According to DFT (r2SCAN), the hcp Ru Σ13 (31-40)[0001] symmetric tilt grain boundary containing C (one solute per 0.83 nm² of boundary area) (remark: not checked against measurements; the host has moments that may be an artifact) has an E_seg^FS of an interstitial solute from bulk Ru, solute kept at its as-cleaved position (negative = bound) of -1.24 eV.